Calculated properties

Bi₂S₂Se, I substituting for Se (ISe) in a sheet, 1 out of 7
functional: DFT (LDA)
remark: doubtful: it includes the strain energy of another functional's geometry
ΔE_sub: 0.39 eV

Al₂PdPtBa(110) slab in Cmme, orthorhombic, d_slab = 4.5 Å
functional: DFT (r2SCAN)
avg. NN distance rNN: 2.585 Å
film thickness t from the outermost nuclear positions: 3.552 Å
shortest interatomic distance: 2.438 Å

BiNiSe(001) slab in P2₁3, cubic, d_slab = 6.1 Å
functional: hybrid DFT (HSE06)
CBM depth below vacuum: 4.33 eV

Pt₂Sc₃(10-10) slab in P-3m1, trigonal, d_slab = 15.7 Å
functional: hybrid DFT (HSE06)
theoretical band gap: 0.00 eV

Zn₃La₄Si₅ in P-6m2, hexagonal, Ag substituting for Zn (AgZn) (site 1 of 2), 1 out of 9
functional: PET-OMAD-S (machine-learned potential)
ΔE_sub: 0.14 eV

MoTiSe₄, ultrathin sheet
functional: HSEsol
DOS within ~0.4 eV of EF: 0.379 states/eV per atom

PdNb₂(100) slab in Fmmm, orthorhombic, d_slab = 3.6 Å
functional: DFT (r2SCAN)
surface energy: 2.41 J/m^2

Al₃Zn₂NiY₃ in P-62m, hexagonal
functional: SevenNet-0 (machine-learned potential)
lowest zone-center optical phonon frequency (negative if imaginary): 85.92 1/cm